First-principles data

At the HSE06 hybrid DFT level, monoclinic TlCoO<sub>2</sub>(OH)<sub>2</sub> [Cm] shows a calculated least direct gap of 2.58 eV.